Computed values

With r2SCAN, we obtain for polar Pca2₁ ZrO2 with cation-site fractions of 3.12% Ca and 3.12% Mo (stress-free, one quasi-random Zr30CaMoO64 cell, single domain, axis 1 the long one and 3 along the polarization as counted from fluorite) (remark: not checked against measurements) an elastic constant C44 of 81 GPa, an elastic constant C55 of 72 GPa and an elastic constant C66 of 112 GPa. With r2SCAN, we obtain for a Co substitutional on Ga in GaAl7N8 in Cm, #8 (an ordered alloy) (remark: this charge state isn't settled) a Bader charge of the Co atom (defect charge +1) of 1.46 e. Calculations on the gas-phase reaction Se(OMe)2 → SeH(OMe) + HCHO with transition-state theory on CCSD(T)//PBE0-D3(BJ) (remark: not checked against measurements) yield a log10 of the high-pressure rate constant in s⁻¹ (200 °C) of -8.7, a log10 of the high-pressure rate constant in s⁻¹ (300 °C) of -4.8 and a log10 of the high-pressure rate constant in s⁻¹ (400 °C) of -2.1. With PBE0-D3(BJ)//ωB97X-D3(BJ), we obtain for gaseous Sn(OH)4 (name: tetrahydroxotin) (remark: not checked against measurements) a vertical ionization energy of 11.15 eV, an adiabatic ionization energy of 10.41 eV, a vertical electron affinity of 0.34 eV, an adiabatic electron affinity of 1.06 eV and an anion vertical detachment energy of 2.69 eV. Calculations on an O atom (neighbours Ga at 1.85 Å (which has 3 O), Zn at 1.90 Å (3 O), Zn at 1.97 Å (4 O); 3.13 Å from the defect) at an O vacancy (charge +1; the missing O was bonded to 1 Ga and 2 Zn; nearest metals Ga at 1.7 Å, Zn at 2.0 Å, Zn at 2.1 Å, Zn at 3.0 Å and Ga at 3.5 Å) in amorphous 2:1:3 indium-gallium-zinc oxide with r2SCAN (remark: not checked against measurements; a learned potential made the glass; this form is never the stable one in HSE06) yield an isotropic ¹⁷O hyperfine coupling of -39.1 MHz, a principal ¹⁷O hyperfine value (smallest in size) of -26.9 MHz, a principal ¹⁷O hyperfine value (middle in size) of -27.4 MHz and a principal ¹⁷O hyperfine value (largest in size) of -63.1 MHz. Calculations on Li2Ga in Cmcm, #63 (r2SCAN structure, axes c < a < b) with r2SCAN + SOC yield a product ρλ of resistivity and mean free path (constant mean free path, along a) of 16.8 ×10⁻¹⁶ Ω m², a product ρλ of resistivity and mean free path (constant mean free path, along b) of 21.4 ×10⁻¹⁶ Ω m², a product ρλ of resistivity and mean free path (constant mean free path, along c) of 11.8 ×10⁻¹⁶ Ω m² and a product ρλ of resistivity and mean free path (constant mean free path, from the conductivity's mean over directions) of 15.7 ×10⁻¹⁶ Ω m². With r2SCAN-D4/SMD//B3LYP-D4, we obtain for the breaking of the In-N bond in [In(OH)3-NH2]⁻ (a model cluster for InN under alkaline conditions) by H3PO4 in aqueous solution (3 further explicit waters, etchant at 1 mol/L, a path on which the metal first binds the new group) (remark: this method missed its lab check; the change with temperature is unreliable; the metal has fewer neighbors than in many solids, so may react far more easily than its film; the metal may hold too few waters; ωB97M-V's barriers on metals are below measured ones) a log10 of the Eyring rate per bond in s⁻¹ (80 °C, 1 mol/L of etchant) of 5.2 and a log10 of the Eyring rate per bond in s⁻¹ (160 °C, 1 mol/L of etchant) of 6.7. Calculations on the reaction Sc* + HCOOH(g) → Sc(HCOO)* + H* (on O) at a top Sc atom (originally bonded to 5 O) on clean Sc2O3(111), bixbyite (D5_3) structure (1.67 nm² cell) with r2SCAN+rVV10 (remark: not checked against measurements; a state may be metastable) yield a reaction energy of the ligand's uptake of -2.40 eV. Calculations on the reaction [C5H7O2]* + Ru(tmm)(CO)3 → [C5H7O2]Ru(tmm)(CO)2* + CO (Ru(tmm)(CO)3 = tricarbonyl(trimethylenemethane)ruthenium) at a full inhibitor layer of acetylacetone (enol) (bound by Hacac + OH* → C5H7O2* + H2O; 2.8 per nm²) on OH-terminated wz-CoO(0001), 5.7 bridge-bonded OH per nm², a model for cobalt's native oxide (1.40 nm² cell, gas at 10 Pa) with transition-state theory on r2SCAN+rVV10 (remark: not checked against measurements; from a constrained structure, not a true saddle; other bonds change too; the final products' energy is unknown; with estimated vibrations) yield a log10 of the net rate per site in s⁻¹, ignoring competing reactions (150 °C) of -48.9, a log10 of the net rate per site in s⁻¹, ignoring competing reactions (250 °C) of -39.7 and a log10 of the net rate per site in s⁻¹, ignoring competing reactions (350 °C) of -33.4. With scalar-relativistic Hartree-Fock, we obtain for an isolated pair of neutral C and Ar atoms (lowest electronic state found, relative to the separate atoms) (remark: not checked against measurements) an interaction energy (0.35 Å apart) of 771.7 eV, an interaction energy (0.4 Å apart) of 555.1 eV, an interaction energy (0.45 Å apart) of 414.0 eV, an interaction energy (0.5 Å apart) of 319.2 eV, an interaction energy (0.6 Å apart) of 201.7 eV and an interaction energy (0.7 Å apart) of 126.2 eV. With HSE06 ΔSCF on r2SCAN+rVV10 geometries, we obtain for a C atom (in C4H10O2Si; bonded to 3 H and C; one of 2 alike) of the adsorbed product of the step O-H* + O-Si(OEt)3* → (O)2Si(OEt)2* + EtOH (earlier: Si(OEt)4 binds at O-H and loses OEt as EtOH) on a-SiO2 with OH coverage of 4.1 nm⁻² (coverage 0.69 per nm²) (remark: not checked against measurements; one small patch, and a learned potential made the glass; the surface is metastable, as it has a lower form; the product may have lower forms) a core-level C 1s binding-energy shift (relative to C bonded to 3 H and C in gaseous Si(OEt)4) of 0.13 eV. Calculations on N/Ti-terminated TiN(100) with adsorbed CH3CH2CH with rev-vdW-DF2 (remark: this method missed its lab check) yield a formation energy (against CH4(g) and H2(g)) of 2.89 eV.